{"compound": "Cl adatom overlayer on Hf/N-terminated HfN(100)", "system": "1.03 nm² of surface per periodic cell", "method": "optB88-vdW//rev-vdW-DF2", "remark": "not checked against measurements; the surface itself rearranges; at best metastable in rev-vdW-DF2; a forced packing, past saturation; the program warned about an electronic state", "mean reaction energy per adsorbate for forming the adlayer from Cl₂(g), at 12.7 nm⁻² [eV]": -2.12}
{"compound": "an adlayer of NiCp on Ni(111)", "system": "0.85 nm² cell", "method": "optB88-vdW//rev-vdW-DF2", "remark": "not checked against measurements", "average formation energy per adsorbate at a coverage of 1.2 nm⁻², relative to bulk Ni and gas-phase CH₄ and H₂ [eV]": 5.14, "average formation energy per adsorbate at a coverage of 2.4 nm⁻², relative to bulk Ni and gas-phase CH₄ and H₂ [eV]": 5.20, "average formation energy per adsorbate at a coverage of 3.5 nm⁻², relative to bulk Ni and gas-phase CH₄ and H₂ [eV]": 5.20, "average formation energy per adsorbate at a coverage of 4.7 nm⁻², relative to bulk Ni and gas-phase CH₄ and H₂ [eV]": 5.54}
{"compound": "an adlayer of C2H5 on Co(0001)", "system": "0.85 nm² cell", "method": "RPBE//rev-vdW-DF2", "remark": "not checked against measurements", "average formation energy per adsorbed species at 9.4 per square nanometre, relative to CH₄ and H₂ in the gas phase [eV]": 3.00}
{"compound": "CH₃CH(CH₂)CH₃/Al₃Sc(111), Al/Sc-terminated surface", "system": "1.16 nm² of surface per periodic cell", "method": "RPBE//rev-vdW-DF2", "remark": "not checked against measurements", "average formation energy per adsorbed species at 0.9 per square nanometre, relative to CH₄ and H₂ in the gas phase [eV]": 3.38, "average formation energy per adsorbed species at 1.7 per square nanometre, relative to CH₄ and H₂ in the gas phase [eV]": 3.29, "average formation energy per adsorbed species at 2.6 per square nanometre, relative to CH₄ and H₂ in the gas phase [eV]": 3.37, "average formation energy per adsorbed species at 3.4 per square nanometre, relative to CH₄ and H₂ in the gas phase [eV]": 3.40, "average formation energy per adsorbed species at 4.3 per square nanometre, relative to CH₄ and H₂ in the gas phase [eV]": 3.81, "average formation energy per adsorbed species at 5.2 per square nanometre, relative to CH₄ and H₂ in the gas phase [eV]": 4.22}
{"compound": "an adlayer of atomic P on Si-terminated IrSi(011) (axes b < a < c)", "system": "1.57 nm² cell", "method": "r2SCAN+rVV10//rev-vdW-DF2", "remark": "not checked against measurements", "average formation energy per adsorbed species at 0.6 per square nanometre, relative to PH₃ and H₂ in the gas phase [eV]": -0.97, "average formation energy per adsorbed species at 5.1 per square nanometre, relative to PH₃ and H₂ in the gas phase [eV]": -0.88, "average formation energy per adsorbed species at 7.6 per square nanometre, relative to PH₃ and H₂ in the gas phase [eV]": -0.91, "average formation energy per adsorbed species at 10.2 per square nanometre, relative to PH₃ and H₂ in the gas phase [eV]": -0.93, "average formation energy per adsorbed species at 10.8 per square nanometre, relative to PH₃ and H₂ in the gas phase [eV]": -0.89, "average formation energy per adsorbed species at 15.3 per square nanometre, relative to PH₃ and H₂ in the gas phase [eV]": -0.66}
{"compound": "layer of Br adatoms on the (110) surface of W", "system": "1.14 nm² of surface per periodic cell", "method": "rev-vdW-DF2", "mean reaction energy per adsorbate for forming the adlayer from Br₂(g), at 8.8 nm⁻² [eV]": -2.25, "mean reaction energy per adsorbate for forming the adlayer from Br₂(g), at 10.5 nm⁻² [eV]": -1.98}
{"compound": "an adlayer of SiCl on Si-terminated hexagonal MoSi2(10-11)", "system": "1.07 nm² cell", "method": "rev-vdW-DF2", "remark": "not checked against measurements", "average formation energy per adsorbate at a coverage of 0.9 nm⁻², relative to gas-phase SiH₄, HCl and H₂ [eV]": -1.74, "average formation energy per adsorbate at a coverage of 1.9 nm⁻², relative to gas-phase SiH₄, HCl and H₂ [eV]": -1.75, "average formation energy per adsorbate at a coverage of 2.8 nm⁻², relative to gas-phase SiH₄, HCl and H₂ [eV]": -1.78, "average formation energy per adsorbate at a coverage of 3.7 nm⁻², relative to gas-phase SiH₄, HCl and H₂ [eV]": -1.64, "average formation energy per adsorbate at a coverage of 4.7 nm⁻², relative to gas-phase SiH₄, HCl and H₂ [eV]": -1.57, "average formation energy per adsorbate at a coverage of 5.6 nm⁻², relative to gas-phase SiH₄, HCl and H₂ [eV]": -1.52}
{"compound": "overlayer of I atoms on β-Mo₂N(001) (mixed Mo/N termination)", "system": "1.08 nm² of surface per periodic cell", "method": "optB88-vdW//rev-vdW-DF2", "remark": "not checked against measurements", "mean reaction energy per adsorbate for forming the adlayer from I2(g), at 6.5 nm⁻² [eV]": -2.14}
{"compound": "layer of H adatoms on the (111) surface of Mo", "system": "1.2 nm² of surface per periodic cell", "method": "RPBE//rev-vdW-DF2", "mean reaction energy per adsorbate for forming the adlayer from H₂(g), at 17.5 nm⁻² [eV]": -0.32}
{"compound": "layer of B adatoms on the (211) surface of Ir", "system": "1.09 nm² of surface per periodic cell", "method": "rev-vdW-DF2", "average formation energy per adsorbed species at 0.9 per square nanometre, relative to BH₃ and H₂ in the gas phase [eV]": -2.22, "average formation energy per adsorbed species at 3.7 per square nanometre, relative to BH₃ and H₂ in the gas phase [eV]": -2.02, "average formation energy per adsorbed species at 5.5 per square nanometre, relative to BH₃ and H₂ in the gas phase [eV]": -1.74, "average formation energy per adsorbed species at 23.8 per square nanometre, relative to BH₃ and H₂ in the gas phase [eV]": -1.25}
{"compound": "Cl adatom overlayer on Al/Co-terminated CoAl(110)", "system": "0.91 nm² of surface per periodic cell", "method": "r2SCAN+rVV10//rev-vdW-DF2", "remark": "not checked against measurements; the surface itself rearranges; at best metastable in rev-vdW-DF2; lies above a mixture of thinner and denser layers in rev-vdW-DF2; the energy of spin polarization is rev-vdW-DF2's; the slab's lower magnetic state isn't used", "mean reaction energy per adsorbate for forming the adlayer from Cl₂(g), at 12.1 nm⁻² [eV]": -1.71}
{"compound": "an adlayer of SiCl on Si-terminated MnP-type RhSi(011) (axes b < a < c)", "system": "1.58 nm² cell", "method": "RPBE//rev-vdW-DF2", "remark": "not checked against measurements; at best metastable in rev-vdW-DF2", "average formation energy per adsorbate at a coverage of 11.4 nm⁻², relative to gas-phase SiH₄, HCl and H₂ [eV]": -0.37}
{"compound": "Al-terminated γ-TiAl(110) bearing a NH₂ adlayer", "system": "1.37 nm² of surface per periodic cell", "method": "rev-vdW-DF2", "remark": "not checked against measurements; the surface itself rearranges; at best metastable in rev-vdW-DF2; lies above a mixture of thinner and denser layers in rev-vdW-DF2; may be far too high, as forms that rebuild the surface were set aside", "average formation energy per adsorbed species at 14.6 per square nanometre, relative to NH₃ and H₂ in the gas phase [eV]": -0.42}
{"compound": "cyclopentadienyl on the Rh(111) surface", "system": "1.57 nm² of surface per periodic cell", "method": "RPBE//rev-vdW-DF2", "remark": "not checked against measurements", "average formation energy per adsorbed species at 0.6 per square nanometre, relative to CH₄ and H₂ in the gas phase [eV]": 5.49, "average formation energy per adsorbed species at 1.3 per square nanometre, relative to CH₄ and H₂ in the gas phase [eV]": 5.56, "average formation energy per adsorbed species at 1.9 per square nanometre, relative to CH₄ and H₂ in the gas phase [eV]": 5.63, "average formation energy per adsorbed species at 2.5 per square nanometre, relative to CH₄ and H₂ in the gas phase [eV]": 5.76, "average formation energy per adsorbed species at 3.2 per square nanometre, relative to CH₄ and H₂ in the gas phase [eV]": 6.37}
{"compound": "SiCl adsorbate layer on the mixed Si–Ti termination of C54 TiSi₂(131) (axis convention a < b < c)", "system": "1.11 nm² of surface per periodic cell", "method": "r2SCAN+rVV10//rev-vdW-DF2", "remark": "not checked against measurements", "average formation energy per adsorbate at a coverage of 3.6 nm⁻², relative to gas-phase SiH₄, HCl and H₂ [eV]": -1.76, "average formation energy per adsorbate at a coverage of 5.4 nm⁻², relative to gas-phase SiH₄, HCl and H₂ [eV]": -1.61, "average formation energy per adsorbate at a coverage of 7.2 nm⁻², relative to gas-phase SiH₄, HCl and H₂ [eV]": -1.46, "average formation energy per adsorbate at a coverage of 9.0 nm⁻², relative to gas-phase SiH₄, HCl and H₂ [eV]": -1.34, "average formation energy per adsorbate at a coverage of 10.0 nm⁻², relative to gas-phase SiH₄, HCl and H₂ [eV]": -1.19}
{"compound": "Cl adatom overlayer on Al/Rh-terminated RhAl(110)", "system": "1.01 nm² of surface per periodic cell", "method": "optB88-vdW//rev-vdW-DF2", "remark": "not checked against measurements; the surface itself rearranges", "mean reaction energy per adsorbate for forming the adlayer from Cl₂(g), at 9.9 nm⁻² [eV]": -1.75}